Computed values

- ZrReSe4, sheet: GGA-PBEsol density of states within about 0.4 eV of the Fermi level 0.517 states/eV per atom
- Au1 Ca1 Ga6 (P4/mmm), substitutional Cu on the Au site (CuAu), 1 in 4: GGA-PBEsol density of states within about 0.4 eV of the Fermi level 0.280 states/eV per atom
- Al1 Fe3 Si2 (P4/mmm): HSE12s density of states within about 0.2 eV of the Fermi level 0.189 states/eV per atom
- Ni4 O8 Zn1 (R-3m): GGA-PBEsol (remark: not the ground state; doubtful: the average over energy may be far from the value at the Fermi level itself, and can even change the other way) density of states within about 0.4 eV of the Fermi level 0.525 states/eV per atom, spin polarisation near the Fermi level 17.66 %